compound  space group  system  functional  remark  result
WZrS4  P-6m2  -  GFN1-xTB (tight binding)  doubtful: it relaxed to a cell whose proportions differ from the given one's by over 8%  lowest optical phonon at the zone centre (negative if imaginary) 23.73 cm⁻¹
ordered W$_{0.5}$Mo$_{0.5}$N  Pmm2  +2% isotropic strain within the (010) plane  WC  -  density of states within about 0.2 eV of the Fermi level 0.556 states/eV per atom; mean Fermi velocity 5.172 10⁵ m/s
NaAgH2O2  P21212  +1% uniaxial strain along [100]  DFT-PBEsol  -  longest distance from Na to its first shell of neighbours 2.327 Å; mean transverse strain -0.340 %
TiSSe  -  sheet  DFT-PBEsol  -  work function 5.53 eV